[DFT (r2SCAN)] SiC (space group P6_3mc), He occupying an interstitial site at a (4,2)-type single Shockley fault lying in the (0001) plane, 6H polytype, Zhdanov symbol read towards the Si-terminated face, charge state q = 0: Bader charge of He at the lowest-energy site in or adjacent to the fault = -0.10 e, shortest He–host atom distance at the most energetically favorable site in or beside the fault = 2.011 Å, QTAIM charge of He at a site remote from the fault = -0.10 e, nearest-neighbor distance of He far from the fault = 2.011 Å, relaxation volume far from the fault = 3.5 Å³
[hybrid DFT (HSE06)] sinoite (Si2N2O), phosphorus atom occupying a silicon lattice site (PSi), charge-state-specific ground-state geometry (remark: not checked against measurements): formation enthalpy change ΔHf of the defect (q = -1, EF = E_VBM) at -1.5% hydrostatic volumetric strain = 93 meV, formation enthalpy change ΔHf of the defect (q = -1, EF = E_VBM) at +1.5% hydrostatic volumetric strain = -84 meV, ΔE_form (-2% biaxial strain, (001) plane, q = -1, EF at VBM) = 326 meV, ΔE_form (+2% biaxial strain, (001) plane, q = -1, EF at VBM) = -265 meV, change in defect formation energy at -1% strain under uniaxial stress along [100], charge state -1, Fermi level at the VBM = 19 meV, change in defect formation energy at +1% strain under uniaxial stress along [100], charge state -1, Fermi level at the VBM = -24 meV
[transition-state theory on rev-vdW-DF2//r2SCAN+rVV10] amorphous TiO2 with 4.1 OH per nm², reaction O-[C6H11]* + Hf(NMe2)4 → O-Hf(NMe2)3* + [C6H11]NMe2 (Hf(NMe2)4 = tetrakis(dimethylamido)hafnium) at a full inhibitor layer of 3-hexyne (bound by hexyne + H* → C6H11*; 2.7 per nm²), 1.46 nm² cell, gas at 10 Pa (remark: not checked against measurements; one patch of a glass that a learned potential made; with estimated vibrations): log10[k(250 °C)/s⁻¹] for the adsorbed precursor state reacting = -0.6
[optB88-vdW//rev-vdW-DF2] MoONCl2* → MoOCl2* + N* on the Mo/N-terminated β-Mo2N(001) surface (remark: this method puts whole depositions too far uphill): ΔrE for separately adsorbed species = 0.25 eV
[DD-RSH-CAM] hexagonal BN, phosphorus atom occupying a nitrogen lattice site (PN): nearest-neighbor P-B distance (charge state +1) = 1.81 Å, Δr(P) from the lattice site, q = +1 = 0.91 Å, nearest-neighbor P-B distance (charge state 0) = 1.81 Å, Δr(P) from the lattice site, q = 0 = 0.88 Å, nearest-neighbor P-B distance (charge state -1) = 1.84 Å, Δr(P) from the lattice site, q = -1 = 1.11 Å
[optB88-vdW on rev-vdW-DF2 geometries] bare W(110), ordered monolayer of the amine C4H11N (R-NH2 → RNH2*, R = butyl), 3.54 molecules per nm², 1 per cell (remark: not checked against measurements): grafting energy per molecule from the vapour onto the ungrafted surface (favourable when negative) = -1.58 eV
[hybrid DFT (HSE06)] single hydrogen atom at an oxygen vacancy site in a-InGaZnO4, site mean (remark: a learned potential made the glass; not checked against measurements; in r2SCAN it would probably ionise first at some sites): Ea,min of the single hop from H on metal to hydroxyl, q = +1 = 1.33 eV, minimum one-step diffusion barrier for H hopping between metal neighbors in the +1 charge state = 1.88 eV
[DFT (PBEsol)] B2 NiAl (space group Pm-3m), iron atom occupying a nickel lattice site (FeNi) (remark: not checked against measurements): change in defect formation energy at -1.5% volumetric strain under hydrostatic deformation = -10 meV, change in defect formation energy at +1.5% volumetric strain under hydrostatic deformation = 10 meV, formation energy shift under -2% in-plane biaxial strain on (001) = -4 meV, formation energy shift under +2% in-plane biaxial strain on (001) = 4 meV, formation energy change ΔE_form (uniaxial stress ∥ [100], -1% strain) = -1 meV, formation energy change ΔE_form (uniaxial stress ∥ [100], +1% strain) = 2 meV
[PBE0-D3(BJ)] gaseous Ca(OEt)2: Ca-O bond distance, center to ligand = 2.025 Å, IAO atomic charge at the Ca centre = 1.90 e, Bader charge of the central Ca atom = 1.63 e
[ωB97M-V//ωB97X-D3(BJ)] Ir(C2H4)⁺ formation via neutral loss of C2H4 from Ir(C2H4)2⁺ in the gas phase (remark: not checked against measurements; a ground state's spin is unsure; the ion may have a lower form): dissociation energy at 0 K = 2.09 eV
[RPBE//r2SCAN+rVV10] InF3 (01-12), reaction In(PMe3)* + 3 F* → In vacancy + InF3(PMe3)(g) at a top In atom (originally bonded to 6 F), 1.17 nm² slab cell (remark: not checked against measurements): etch product desorption energy = 2.74 eV
[BEEF-vdW on rescaled rev-vdW-DF2 geometries] Nb in place of one Si atom in the top plane of the Si-terminated NiSi2(111) surface, Nb relaxes off the site (remark: the same calculation in rev-vdW-DF2 missed its lab check on pure metals): reaction energy ΔE for host + Nb(s) → Nb-substituted host + Si(s) = 0.24 eV, energy change on moving the impurity to this site from an equivalent site 4.6 Å below the surface = -0.41 eV
[RPBE//rev-vdW-DF2] reaction MoH2Cp2(g) + 2 SiCl4(g) + 4 H2(g) → MoSi2(s) + 2 CpH(g) + 8 HCl(g) (remark: this method missed its lab check, putting depositions too far uphill): ΔE_rxn (electronic) = 3.98 eV, reaction free energy ΔG(T = 200 °C, pi = 1 bar for each gas) = 1.65 eV, reaction free energy ΔG(T = 300 °C, pi = 1 bar for each gas) = 1.14 eV, reaction free energy ΔG(T = 400 °C, pi = 1 bar for each gas) = 0.65 eV
[hybrid DFT (HSE06)] HfBeSi (space group P63/mmc), r2SCAN structure: Sharvin conductance per unit area through the (0001) plane = 0.176 ×10¹⁵ S/m², Sharvin conductance per unit area through the (10-10) plane = 0.172 ×10¹⁵ S/m², Sharvin conductance per unit area through the (11-20) plane = 0.169 ×10¹⁵ S/m², Sharvin conductance per unit area through the (10-11) plane = 0.173 ×10¹⁵ S/m²
[rev-vdW-DF2] N2O(ads) on clean Co(0001), intact molecule, surface coverage 1.19 nm^-2 (remark: at best metastable, as a reacted form is lower in r2SCAN+rVV10): shortest N-Co bond length between adsorbate and surface = 1.86 Å
[B3LYP-D4/C-PCM] the aqueous cleavage of the Si-N bond of Si(NH2)2-NH in the ring Si(NH2)2NH(SiH2NH) (a cluster model of silicon nitride) by H3PO4, 3 further explicit waters, etchant at 1 mol/L, associative path (remark: this method missed its lab check; ωB97M-V's Si-N barriers are far below those from measured etch rates): Gibbs free energy increase at 25 °C between the two points that define the ωB97M-V barrier = 20.9 kJ mol⁻¹